* Sn2GeC (space group Cm): PBEsol (remark: doubtful) mean nearest-neighbor separation 2.143 Å, unit-cell edge length b 5.270 Å, lattice constant c 5.689 Å, cell angle beta (conventional cell) 117.0 °
* In2GaAs3 (space group P63mc): PBEsol (remark: doubtful: it includes the strain energy of another functional's geometry) enthalpy of formation -0.2 eV/atom